* orthorhombic AgSbSe$_2$S [Cmc2$_1$]: r²SCAN+D4+SOC (remark: doubtful: it includes the strain energy of another functional's geometry) mixing enthalpy with respect to Cmcm AgSbSe$_3$ and Cmcm AgSbS$_3$ 11.72 meV atom⁻¹
* Ag2Sb2Se3S3 [Cm]: BLYP (remark: doubtful: it includes the strain energy of another functional's geometry) mixing enthalpy with respect to Cmcm AgSbSe$_3$ and Cmcm AgSbS$_3$ 9.584 meV atom⁻¹